{"compound": "zinc-blende GaAs", "space_group": "F-43m, #216", "system": "defect pair of an As antisite on the Ga site and a Ga vacancy (AsGa–VGa), charge 0, spin 1/2, about C1 symmetry, nucleus: As with 4 Ga at 2.46 to 2.48 Å, 4.06 Å from the atom with the most spin", "method": "DD-PBE0 on HSE06 geometries", "remark": "probably depends on the cell's size", "CQ(⁷⁵As) [MHz]": 20.2, "atomic spin population (Voronoi partitioning) [electrons]": 0.041}